formula	case	functional	remark	result
gaseous [AlH3]2	name: aluminium trihydride dimer	PBE0-D3(BJ)//ωB97X-D3(BJ)	not checked against measurements	adiabatic EA with rearrangement of the anion 0.51 eV; VDE of the rearranged anion 2.38 eV
gaseous BHFCl	name: chlorofluoroborane	r2SCAN-D4//ωB97X-D3(BJ)	not checked against measurements; the ion is at best metastable	adiabatic electron affinity -0.09 eV; anion vertical detachment energy 1.03 eV